{"formula": "YZn2 intermetallic", "sg": "Imma", "xc": "DFT-r2SCAN", "real part of the dielectric function at 633 nm": -6.2, "Im(ε) at 633 nm": 12}